Calculated properties

Q: What does DFT (r2SCAN) give for neutral Al on the Ga site in GaAl3N3P (P3m1, trigonal) (32-atom cell)?
A: The density of states within about 0.4 eV of the Fermi level is 0.053 states/eV per atom.

Task: estimate the DFT (LDA) result for a neutral interstitial C atom in PtCuAl4 (R-3m, rhombohedral) (24-atom cell).
Answer: density of states within about 0.4 eV of the Fermi level 0.310 states/eV per atom